First-principles data

Ni5IrPt6 (Immm)
functional: r2SCAN
absolute local spin moment on Ir including SOC: 0.57 Bohr magnetons
absolute local spin moment on Pt including SOC: 0.34 Bohr magnetons
total m$_{s}$ (with SOC): 6.73 μB per formula unit